DFT (r2SCAN) run on HfZr3WC5 (space group R3m, #160), neutral Zr-site vacancy (V_Zr) (site 1 of 3), 30-atom cell, chemical potentials of the pure elements finished: defect formation energy = 9.34 eV
hybrid DFT (HSE06) run on chalcopyrite zinc silicon nitride, In incorporated on the Zn sublattice (In_Zn), substituted fraction x = 1/8 (remark: doubtful: it includes the strain energy of another functional's geometry) finished: substitution energy = 3.40 eV
PBEsol+SOC run on RuCoNi2 (space group R-3m, #166) finished: density of states within about 0.2 eV of the Fermi level = 1.366 states/eV per atom, largest spin moment on one atom = 1.666 μB, largest orbital moment on one atom, in size = 0.084 μB
hybrid DFT (HSE06) run on Rh5Al, (101)-oriented slab, ~11 Å thick ({331} of the parent cubic lattice) finished: computed band gap = 0.00 eV
EAM (force field) run on TaW3Mo4 (space group Immm, #71) finished: shear modulus (Hill average) = 126.9 GPa, Young's modulus (Hill average) = 330.1 GPa, Poisson's ratio (Hill average) = 0.300, longitudinal speed of sound in a polycrystal = 5.548 km/s, transverse speed of sound in a polycrystal = 2.963 km/s, elastic Debye temperature = 390.8 K
MS-PBEl run on InBiS (space group C2/m, #12), freestanding sheet, 1 ML finished: ionization energy = 4.74 eV
DFT (PBEsol) run on HfZr2Ga2 (space group P4/mbm, #127) finished: density of states within about 0.4 eV of the Fermi level = 1.015 states/eV per atom
hybrid DFT (HSE06) run on ordered In0.375Ga0.125Al0.5As (space group Cm, #8), neutral In-site vacancy (V_In) (site 3 of 3), 32 atoms per supercell (remark: doubtful: the moment doesn't fit the electron count, so bands are partly filled on this k-mesh) finished: computed widest gap near the Fermi level = 0.661 eV, computed gap between filled and empty levels = 0.000 eV, net spin moment of the cell = 1.5 μB, largest spin moment on one atom = 0.375 μB